When the reaction Mo(CO)6 → Mo(CO)5* + CO* at a full inhibitor layer of pivalic acid (bound by tBuCOOH → C5H9O* + O* + ½ H2; 2.6 per nm²), less one molecule per cell, on bare Mo(110) (1.54 nm² cell, gas at 10 Pa) is calculated with transition-state theory on rev-vdW-DF2//r²SCAN+rVV10 (remark: not checked against measurements; with estimated vibrations), the log10 of the net rate per site in s⁻¹, ignoring competing reactions (150 °C) is 4.2, the log10 of the net rate per site in s⁻¹, ignoring competing reactions (250 °C) is 4.2 and the log10 of the net rate per site in s⁻¹, ignoring competing reactions (350 °C) is 4.1. We ran transition-state theory on rev-vdW-DF2//r²SCAN+rVV10 on the reaction O-[C6H15Si]* + HfCp(NMe2)3 → O-Hf(C5H5)(NMe2)2* + [C6H15Si]NMe2 (HfCp(NMe2)3 = (cyclopentadienyl)tris(dimethylamido)hafnium) at a full inhibitor layer of butyl(dimethylamino)dimethylsilane (bound by SiMe2(nBu)(NMe2) + H* → SiC6H15* + C2H7N; 2.1 per nm²) on amorphous SiO2 with 4.1 OH per nm² (1.45 nm² cell, gas at 10 Pa) (remark: not checked against measurements; a higher saddle may lie on the way; a spectator ligand has slipped on or left its metal; from a constrained structure, not a true saddle; one patch of a glass that a learned potential made; the separated products may be too high; the slab has a lower form; with estimated vibrations) and found that its log10 of the net rate per site in s⁻¹, ignoring competing reactions (150 °C) is -34.7, its log10 of the net rate per site in s⁻¹, ignoring competing reactions (250 °C) is -28.9 and its log10 of the net rate per site in s⁻¹, ignoring competing reactions (350 °C) is -25.0.